RPBE on rescaled r2SCAN geometries predicts that Pᵢ in cubic hafnium(III) nitride (Fm3̄m, cubic) (ground-state configuration, P kicks out N and occupies its site, 1 N neighbours, host N off lattice sites, μ_P from P2(g)) (remark: not checked against measurements; the small cell strains the interstitial, raising its energy) has a dissolution energy neglecting zero-point vibrations of 5.21 eV and an E_sol incl. r2SCAN ZPE of 5.28 eV.
RPBE predicts that fcc Ir, Σ3 (112)[11̄0] symmetric tilt GB (pulled along its normal at 0 K with the lateral lattice held, 32-site bicrystal 2.7 Å across at its narrowest with boundaries 13 Å apart) (remark: not checked against measurements) has a σ_ideal/σ_ideal,bulk − 1, bulk pulled the same way in its primitive cell of -27.1 %.
ωB97X-D3(BJ) gives gaseous Sc(NHMe)3 (name: tris(methylamido)scandium) an E_ZPE of 4.355 eV.
r2SCAN ΔSCF on r2SCAN+rVV10 geometries gives a Si atom (in a molecule with no bond to the surface; bonded to H and 3 N) of intact adsorbed SiH(NMe2)3 on hydroxylated (0001) surface of α-Al₂O₃ with a bridging OH density of 15.3 nm⁻² (θ = 0.73 nm⁻²) (remark: its lab check passed, but had no case like this) a Si 2p3/2 BE (vs. E_vac of the adsorbate-free surface, one-point calibration to experiment) of 105.35 eV.
HSE06 predicts that Si on Hf's site next to Ti on Hf's site in HfSiO4 (I41/amd) (charge -1, spin 1/2, about Cs symmetry, nucleus: Si with 5 O at 1.69 to 1.94 Å and 1 Si at 2.55 Å, part of the defect, 3.31 Å from the atom with the most spin) (remark: the isotropic part lacks core polarization) has a ²⁹Si Fermi contact term of -3.77 MHz and an anisotropic ²⁹Si hyperfine constant b (A∥ = a + 2b) of -0.76 MHz.
rev-vdW-DF2//r2SCAN+rVV10 predicts that the CF₄/β-Si₃N₄(0001) adsorption system, bare surface (coverage 0.67 per nm², reacted: split into CF2 (on N) and 2 × F (on Si), 2 C-F bonds opened) (remark: not checked against measurements; the surface is metastable, as it has a lower form; other products may be lower) has a reactive adsorption energy E_ads vs. gas-phase adsorbate (more negative = stronger binding) of -5.32 eV.
rev-vdW-DF2 gives ScBr3 adsorbed on Al/Sc-terminated Al3Sc(111) precovered with 8.6 CH3 per nm² (1.16 nm² cell) (remark: the layer rearranges into a higher form than its reference, and a lower one may exist) a net atoms-in-molecules (AIM) charge of the adsorbate of -0.19 e, a work function shift upon adsorption of 1.91 eV and a highest harmonic vibrational frequency of the adsorbate of 324 cm^-1.
r2SCAN-D4/SMD//B3LYP-D4 with no outer waters and a literature proton hydration energy predicts that the aqueous equilibrium [Pt(NH2OH)(H2O)3]²⁺ ⇌ [Pt(NH2OH)(OH)(H2O)2]⁺ + H⁺ (ligand, in any protonation state: hydroxylamine) (remark: the same calculation in ωB97M-V/SMD missed its lab check; the method's mean absolute error on like measurements is 4.0 log units) has an ionisation constant pKa at 25 °C of -3.4.
HSE06-D3(BJ)//r2SCAN+rVV10 gives the etch step CF3I(g) → CF3 (on 1 S) + I (on 1 Zn) (CF3I breaking its C-I bond) on zb-ZnS(110), bare (1.22 nm² surface cell) (remark: not checked against measurements) an adsorption energy E_ads prior to reaction, with negative values for exothermic adsorption of -0.67 eV and a reaction energy relative to the separated reactants of -1.07 eV.
harmonic transition-state theory on optB88-vdW//rev-vdW-DF2 predicts that the decomposition of H₂O* to OH* + H* over silicon-terminated tetragonal WSi₂(112) with preadsorbed oxygen (14.5 atoms/nm²) (surface cell area 1.24 nm²) (remark: the same calculation in rev-vdW-DF2 missed its lab check on clean surfaces' barriers; the surface itself rearranges; the layer rearranges into a lower form than its reference; the layer rearranges into a higher form than its reference, and a lower one may exist; the layer has a lower arrangement that the search missed; may include a further rebuilding of the surface; only an estimate, as no saddle converged) has a log10(k_rev/s⁻¹) at 300 °C, per site at unit coverages of -9.7.
r2SCAN gives Ir_Si in hexagonal niobium disilicide (P6₂22, hexagonal) (remark: not checked against measurements) a solution energy of Ir relative to bulk Ir and bulk Si of 1.37 eV.
r2SCAN+rVV10//rev-vdW-DF2 predicts that the reaction Hf(MeCp)2* + H* → Hf(MeCp)* + MeCpH* on Si-terminated HfSi(210) (axes b < c < a) (MeCpH: 1-methylcyclopentadiene) (remark: the same calculation in rev-vdW-DF2 missed its lab check; a lower minimum lies just before the saddle; only an estimate, as no saddle converged) has an Ea relative to separately adsorbed reactants of 0.71 eV.
r2SCAN+rVV10//rev-vdW-DF2 predicts that the reaction Al(CH3CH(CH2)CH3)2* + Ni(tmeda)Cl2* → Al(CH3CH(CH2)CH3)2Cl* + Ni(tmeda)Cl* on Al-terminated NiAl(100) (tmeda: tetramethylethylenediamine) (remark: this method puts whole depositions too far uphill) has a ΔE_rxn (species adsorbed separately) of -0.02 eV.
r2SCAN+rVV10 gives the etch step (*O)Si(OH)3 + H2O(g) → *OH + Si(OH)4(g) (H2O breaking the last Si-O back bond; once the site has reacted with 2 H2O) on amorphous Si2N2O with 1.7 NH2, 3.4 OH and 3.4 NH per nm² (at the Si that starts bonded to O at 1.62, O at 1.62, O at 1.63 and O at 1.63 Å, whose 1.62 Å bond breaks, 1.18 nm² cell) (remark: not checked against measurements; one patch of a glass that a learned potential made; one site of one small amorphous model; the surface is metastable, as it has a lower form) an adsorption energy ΔE_ads of the unreacted species (more negative = more strongly bound) of -0.61 eV.
r2SCAN molecular dynamics gives the recoil ejection of S from the surface of reconstructed m-HfO₂(001), clean until 11.4 O per nm² were replaced by S (single recoil event of 10.09 eV, S knocked outward at 0° to the surface normal, starting 1.84 Å below the highest atom, 6 S-Hf bonds to the substrate, 1.06 nm² supercell at 0 K) a normal kinetic energy of the S atom at 72.79 fs of 0.92 eV, a normal kinetic energy of the S atom at 96.79 fs of 0.47 eV, a normal kinetic energy of the S atom at 129.79 fs of 0.28 eV and a normal kinetic energy of the S atom at 171.79 fs of 0.20 eV.
PBE0-D3(BJ)//ωB97X-D3(BJ) predicts that the protolytic ligand exchange Ir(acac)(CO)₂ + HBr → IrBr(CO)₂ + Hacac in the gas phase (Hacac: acetylacetone (enol), acac: acetylacetonate) (remark: the same calculation in ωB97M-V missed its lab check on activation energies; the saddle lies below the separated products) has a ΔH‡(298 K) relative to separated reactants on the singlet surface of 52.5 kJ/mol.
binary-encounter-Bethe (BEB) theory on Hartree-Fock orbitals with an ωB97M-V threshold gives gaseous SiH2Et2 (name: diethylsilane) (remark: this method missed its lab check) a peak value of the total electron ionisation cross-section Q_ion of 14.9 Å².
r2SCAN with HSE06 band edges predicts that P_Bi in Aurivillius-phase strontium bismuth tantalum oxide (Cmc2₁, orthorhombic) has a ZPL for capture of a valence-band hole (initial charge state 0) of 2.83 eV, a lattice relaxation energy for hole capture by the 0 charge state of 1.06 eV, a mean energy of the phonons coupled to hole capture by a centre of charge 0 of 39 meV, a classical energy barrier for hole capture by multiphonon emission at charge 0 of 0.73 eV and a photoluminescence linewidth at 300 K for recombination of a valence-band hole with the defect in charge state 0 of 0.60 eV.
HSE06 on r2SCAN geometries predicts that an O atom (bonded to 1 In, 1 Ga and 2 Zn; 3.69 Å from the defect) at interstitial H (charge +1; as a hydroxyl; nearest metals In at 2.7 Å, In at 2.8 Å, Zn at 2.9 Å, Zn at 2.9 Å and Ga at 3.1 Å) in amorphous 1:1:2 indium-gallium-zinc oxide (remark: such values missed their lab check; a learned potential made the glass) has a C_Q (e²qQ/h) of ¹⁷O of 2.09 MHz.
r2SCAN+rVV10 predicts that zinc blende ZnO with Na on 8.33% of the cation sites and Ga on 8.33% of the cation sites (stress-free, one quasi-random Zn40Na4Ga4O48 cell) has a mean Bader charge on Zn atoms of 1.28 e, a mean Bader charge on Ga atoms of 1.90 e, a mean Bader charge on Na atoms of 0.85 e and a mean Bader charge on O atoms of -1.29 e.
PBEsol predicts that Sc,F-codoped t-Hf₀.₅Zr₀.₅O₂ (P42/nmc) with 3.12% Sc on the cation sublattice and 1.56% F on the anion sublattice (σ = 0, single SQS configuration, Zr₁₆Hf₁₅ScO₆₃F) (remark: the same calculation in r2SCAN+rVV10 missed its lab check) has an energy above the polar orthorhombic phase (Pca2_1) of 53.4 meV per formula unit.
spin-polarized r2SCAN+rVV10 on geometries relaxed without spin gives a RuAl(110)/FE-Hf₀.₅Zr₀.₅O₂(001) (Pca2_1)/RuAl(110) junction at zero bias (short circuit) (8 cation planes thick, ordered alloy, CsCl-type RuAl strained to fit the film, abrupt single-domain model, polarization counted from cubic fluorite, with 1/2 N added for each outermost cation at its top interface, at the bottom electrode) (remark: the same calculation in r2SCAN+rVV10 missed its lab check; includes any change in the interface's bonding) a ferroelectric modulation of the electron barrier height (polarisation away from minus towards the electrode) of -0.07 eV.
HSE06 on r2SCAN geometries predicts that an O atom (bonded to 4 Ga; to 3 Ga without the defect; 3.19 Å from the defect) at an O vacancy (charge 0; the missing O was bonded to 3 Ga; nearest metals Ga at 1.6 Å, Ga at 1.7 Å, Zn at 3.4 Å, Zn at 3.4 Å and Ga at 3.5 Å) in amorphous gallium-zinc oxide (2:1 Ga:Zn) (remark: such values missed their lab check; a learned potential made the glass; includes a lasting rearrangement of the glass) has a C_Q (e²qQ/h) of ¹⁷O of -1.88 MHz.
LAK on r2SCAN geometries predicts that an O atom (bonded to 1 In and 3 Zn at 1.89 to 2.20 Å) in amorphous indium-zinc oxide (1:2 In:Zn) (pristine, quenched model 4) (remark: such values missed their lab check; a learned potential made the glass; the sign means little, as η is near 1) has a C_Q (e²qQ/h) of ¹⁷O of 1.20 MHz.